{"compound": "pristine Al(111) surface", "system": "reaction SiCl4 → SiCl3* + Cl* (dissociative adsorption), 1.10 nm² supercell", "method": "r²SCAN+rVV10", "remark": "not checked against measurements", "E_ads before reaction (negative = bound) [eV]": -0.36, "overall reaction energy, from the separated reactants to the product [eV]": -1.00, "reaction energy ΔE, separated reactants → product, at the most favorable site found [eV]": -1.06}
{"compound": "hydroxylated m-ZrO₂(-111) surface bearing 2.3 terminal and 2.3 bridging OH plus 2.3 H₂O per nm²", "system": "reaction O-H* + Ta(NMe2)5 → O-Ta(NMe2)4* + HNMe2 (first ligand exchange), 1.33 nm² supercell", "method": "RPBE//r²SCAN+rVV10", "remark": "not checked against measurements", "E_ads before reaction (negative = bound) [eV]": 0.86, "reaction energy after desorption of the gaseous product, relative to the separated reactants [eV]": 0.53, "energy of the separated products relative to the separated reactants, at the best site found [eV]": 1.28, "reaction energy excluding product desorption (separated reactants to adsorbed products) [eV]": 1.25, "E_des (product) [eV]": -0.72}
{"compound": "(10-14) MgCl₂", "system": "ligand transfer Cl* + CH3COOH → CH3COO* + HCl, which hands CH3COO to a top Mg atom (originally bonded to 5 Cl), 1.56 nm² supercell", "method": "ωB97M-V//r²SCAN+rVV10", "remark": "not checked against measurements", "E_ads before reaction (negative = bound) [eV]": -1.13, "ΔEr from isolated reactants to desorbed products [eV]": 0.00, "E(adsorbed products) − E(separated reactants) [eV]": -0.40, "reaction energy of the product desorption step [eV]": 0.40, "net reaction energy including product desorption, relative to the separated reactants, for the lowest-energy surface form found [eV]": -0.27}
{"compound": "clean GaN(10-10), with one Mg atom in the nearest like top site that isn't bonded to the site", "system": "reaction NH3(g) → NH2* + H* (dissociative adsorption; NH2 goes to the Ga atom and H to the N atom) at two bonded surface atoms (bare Ga and bare N), 1.32 nm² cell", "method": "r²SCAN+rVV10", "remark": "not checked against measurements; the adsorbed state is at another site", "E_ads before reaction (negative = bound) [eV]": -1.60}
{"compound": "adsorbate-free InP(110)", "system": "etch step SOCl2(g) → 2 Cl (each on 1 In) + SO (on 1 In and 1 P) (SOCl2 breaking its S-Cl bond), 1.47 nm² supercell", "method": "rev-vdW-DF2//r²SCAN+rVV10", "remark": "not checked against measurements", "E_ads before reaction (negative = bound) [eV]": -0.52, "reaction energy ΔEr from the isolated reactants to the product [eV]": -2.14}
{"compound": "Ge(100)-(2×1), with one H on each dimer atom", "system": "reaction Ge-H* + SiH(NMe2)3 → Ge-SiH(NMe2)2* + HNMe2 (ligand exchange on a hydrogen-ended surface), 1.28 nm² cell", "method": "ωB97M-V//r²SCAN+rVV10", "remark": "not checked against measurements", "E_ads before reaction (negative = bound) [eV]": -0.69, "reaction energy after desorption of the gaseous product, relative to the separated reactants [eV]": -0.12, "reaction energy excluding product desorption (separated reactants to adsorbed products) [eV]": -0.03}
{"compound": "(0001) surface of β-Si₃N₄ terminated by NH₂ (6.0 nm⁻²) and NH (6.0 nm⁻²)", "system": "etch step (*N)2(*NH)Si(OCH3) + HCl(g) → (*N)2SiCl(OCH3)···*NH2 (HCl adding across the Si-N back bond (to *NH)), cell area 1.50 nm²", "method": "r²SCAN+rVV10", "remark": "not checked against measurements; a proton is already shared or passed in the adsorbed state", "adsorption energy E_ads before reaction (negative = exothermic) [eV]": -1.09}
{"compound": "α-cristobalite SiO2(101) with 4.9 single silanols per nm²", "system": "reaction O-H* + SbI3 → O-SbI2* + HI (first ligand exchange), 1.63 nm² cell", "method": "RPBE//r²SCAN+rVV10", "remark": "not checked against measurements", "E_ads before reaction (negative = bound) [eV]": 0.14, "reaction energy after desorption of the gaseous product, relative to the separated reactants [eV]": 1.02, "energy of the separated products relative to the separated reactants, at the best site found [eV]": 0.85, "reaction energy excluding product desorption (separated reactants to adsorbed products) [eV]": 1.04, "E_des (product) [eV]": -0.01}
{"compound": "clean InAs(001) β2(2×4)", "system": "reaction Ga(C2H5)3(g) → Ga(C2H5)2* + C2H5* (dissociative adsorption) at the two atoms of one dimer (bare As and bare As), first-layer dimer, supercell area 2.96 nm²", "method": "rev-vdW-DF2//r²SCAN+rVV10", "remark": "not checked against measurements", "E_ads before reaction (negative = bound) [eV]": -0.80, "overall reaction energy, from the separated reactants to the product [eV]": -1.42}
{"compound": "(110)-oriented silicon in which every top surface atom carries one H atom", "system": "etch step (*Si)(*SiH)2Si(NH2) + H2O(g) → (*Si)(*SiH)Si(NH2)(OH) + *SiH2 (H2O breaking the Si-Si chain bond), cell area 1.25 nm²", "method": "HSE06-D3(BJ)//r²SCAN+rVV10 with a CCSD(T) cluster correction", "remark": "not checked against measurements", "adsorption energy E_ads before reaction (negative = exothermic) [eV]": -0.26, "energy of the product state with respect to the non-interacting reactants [eV]": 0.33}
{"compound": "bare Nb(110)", "system": "reaction Ti(NMe2)4 → Ti(NMe2)3* + NMe2* (dissociative adsorption), 1.23 nm² cell", "method": "RPBE//r²SCAN+rVV10", "remark": "not checked against measurements; its electronic state is in doubt", "E_ads before reaction (negative = bound) [eV]": 0.27, "overall reaction energy, from the separated reactants to the product [eV]": 0.66}
{"compound": "bare Cu2O(111)", "system": "reaction TiCl4 → TiCl3* + Cl* (dissociative adsorption), cell area 1.24 nm²", "method": "HSE06-D3(BJ)//r²SCAN+rVV10", "remark": "not checked against measurements; includes a rearrangement of the surface; other bonds change too", "adsorption energy E_ads of the reactant (negative = exothermic) [eV]": -3.49}
{"compound": "F-covered amorphous Al₂O₃ (7.2 F atoms/nm²)", "system": "ligand transfer F* + Ga(NMe2)3 → NMe2* + GaF(NMe2)2, which hands NMe2 to a top Al atom (originally bonded to 2 O and 2 F), 1.11 nm² supercell", "method": "RPBE//r²SCAN+rVV10", "remark": "not checked against measurements; one patch of a glass that a learned potential made; the surface is metastable, as it has a lower form", "E_ads before reaction (negative = bound) [eV]": -0.45, "ΔEr from isolated reactants to desorbed products [eV]": 0.38, "E(adsorbed products) − E(separated reactants) [eV]": 0.32, "reaction energy of the product desorption step [eV]": 0.07}
{"compound": "(01-12) InF₃", "system": "ligand transfer F* + SnCl4 → Cl* + SnFCl3, which hands Cl to a top In atom (originally bonded to 6 F), 1.17 nm² supercell", "method": "ωB97M-V//r²SCAN+rVV10", "remark": "not checked against measurements", "E_ads before reaction (negative = bound) [eV]": -1.44, "ΔEr from isolated reactants to desorbed products [eV]": 0.02, "E(adsorbed products) − E(separated reactants) [eV]": -0.50, "reaction energy of the product desorption step [eV]": 0.52}
{"compound": "bare Co(0001)", "system": "etch step CH3Cl(g) → CH3 (on 3 Co) + Cl (on 3 Co) (CH3Cl breaking its C-Cl bond), 0.84 nm² cell", "method": "RPBE//r²SCAN+rVV10", "remark": "not checked against measurements", "E_ads before reaction (negative = bound) [eV]": 0.15, "reaction energy ΔEr from the isolated reactants to the product [eV]": -1.11}
{"compound": "pristine Rh(111) surface", "system": "reaction SiCl4 → SiCl3* + Cl* (dissociative adsorption), 0.99 nm² supercell", "method": "rev-vdW-DF2//r²SCAN+rVV10", "remark": "not checked against measurements; its electronic state is in doubt; r2SCAN+rVV10's magnetism here may be an artefact", "E_ads before reaction (negative = bound) [eV]": -0.51, "overall reaction energy, from the separated reactants to the product [eV]": -2.24, "reaction energy ΔE, separated reactants → product, at the most favorable site found [eV]": -2.35}